ordered In0.25Al0.75Sb0.5P0.5 in P3m1 | PBEsol | arithmetic mean of the Voigt and Reuss shear moduli 30.71 GPa | modulus of elasticity (Hill average) 79.05 GPa | C11 106.0 GPa | C12 43.74 GPa | C13 32.23 GPa | C33 129.3 GPa